At the r²SCAN-D4//ωB97X-D3(BJ) level, the gas-phase dissociative electron attachment e⁻ + ZnH(hmds) → Zn(hmds) + H⁻ (hmds: bis(trimethylsilyl)amido) (remark: not checked against measurements) shows a thermodynamic energy threshold E_thr at 0 K of 2.75 eV.

According to harmonic transition-state theory on optB88-vdW//rev-vdW-DF2, the reaction Mo((CH3)3CN)2(N(CH3)2)2* → Mo((CH3)3CN)2(N(CH3)2)* + N(CH3)2* on Mo(110) precovered with 3.4 C2H5 per nm² (lateral cell area: 1.75 nm²) (remark: the same calculation in rev-vdW-DF2 missed its lab check on clean surfaces' barriers; the layer rearranges into a higher form than its reference, and a lower one may exist; the barrier may be too high, as the path starts above the reactants' lowest state; may be too fast, as any rise to the separated fragments isn't counted) has a log10(kf/s⁻¹) at 200 °C of 8.3, a log10(kf/s⁻¹) at 300 °C of 9.3 and a log10(kf/s⁻¹) at 400 °C of 10.0.

At the PBEsol level, monoclinic (P21/c) HfO2 with Zr on 75% of the cation sites, with the dopants filling adjacent cation planes in turn, normal to the polar phase's c axis (stress-free, Zr24Hf8O64 cell) (remark: not checked against measurements) shows a relative energy with respect to the ferroelectric Pca2_1 phase of -54.4 meV per formula unit.

According to r²SCAN+rVV10//rev-vdW-DF2, the reaction 3 Rh(CH2CHCH2)(CO)2(g) + 4 SiH3N(CH3)2(g) → Rh3Si4(s) + 3 CH3CHCH2(g) + 4 HN(CH3)2(g) + 6 CO(g) + 5/2 H2(g) (remark: this method missed its lab check, putting depositions too far uphill) has an electronic reaction energy ΔEr of -2.77 eV, a reaction free energy at 200 °C with each gas at 1 bar of -7.84 eV, a reaction free energy at 300 °C with each gas at 1 bar of -8.90 eV and a reaction free energy at 400 °C with each gas at 1 bar of -9.95 eV.